HNEt2 adsorbed on α-cristobalite SiO2(101) with 4.9 single silanols per nm² (molecular adsorption, coverage 0.61 nm⁻²) was studied in rev-vdW-DF2//r²SCAN+rVV10 (remark: the same calculation in r2SCAN+rVV10 missed its lab check; at best metastable, as a reacted form is lower in r2SCAN+rVV10), where its adsorbate binding energy E$_b$ (more negative = stronger binding) equals -0.93 eV. atomic H adsorbed on bare α-Al2O3(1-102) (coverage 0.82 per nm²) was studied in HSE06-D3//r²SCAN+rVV10 (remark: not checked against measurements), where its adsorbate binding energy E$_b$ (more negative = stronger binding) equals -0.69 eV and its binding energy relative to ½ H$_2$ (negative = more stable than ½ H$_2$) equals 1.58 eV. OH/m-HfO$_2$($\bar{1}$11) (clean surface) (molecular adsorption, coverage 0.76 nm⁻²) was studied in r²SCAN+rVV10 in VASP (remark: not checked against measurements), where its adsorbate binding energy E$_b$ (more negative = stronger binding) equals -2.06 eV. Within r²SCAN+rVV10//rev-vdW-DF2, CO adsorbed on Ru(0001) precovered with 5.9 CO per nm² (1.02 nm² cell) (remark: the same calculation in rev-vdW-DF2 missed its lab check on clean surfaces) is found to have an adsorption energy ΔE$_{ads}$ (exothermic negative) of -2.06 eV and a change in adsorption energy relative to the clean surface (positive = weaker binding) of 0.16 eV. Si(OEt)4 adsorbed on TiN(111), with a full layer of O in the places of the next N (molecular adsorption, coverage 0.68 nm⁻²) was studied in rev-vdW-DF2 (remark: not checked against measurements; an idealized termination; a bond of the surface opens), where its adsorbate binding energy E$_b$ (more negative = stronger binding) equals -1.54 eV. Within RPBE-D3//r²SCAN+rVV10, BMe3 adsorbed on Si(100)-(2×1), with one OH and one H on each dimer, and every OH on the same side of the row (molecular adsorption, coverage 0.85 nm⁻²) (remark: not checked against measurements) is found to have an adsorbate binding energy E$_b$ (more negative = stronger binding) of -0.37 eV. MoO$_2$Cl adsorbed on the Mo(321) surface was studied in r²SCAN+rVV10//rev-vdW-DF2 (remark: the same calculation in rev-vdW-DF2 missed its lab check), where its adsorption energy ΔE$_{ads}$ (exothermic negative) equals -7.12 eV and its formation energy relative to Mo(s), HCl(g), H$_2$O(g) and H$_2$(g) equals -5.17 eV. WF$_6$ adsorption on GaN(0001) covered by NH$_2$ on 0.75 and NH$_3$ on 0.25 of the top Ga atoms (molecular adsorption, coverage 0.95 nm⁻²) was studied in RPBE-D3//r²SCAN+rVV10 (remark: not checked against measurements; the gap nearly closes, so it's sensitive to the cell and method; the slab has an unscreened polarization field), where its adsorbate binding energy E$_b$ (more negative = stronger binding) equals -0.30 eV.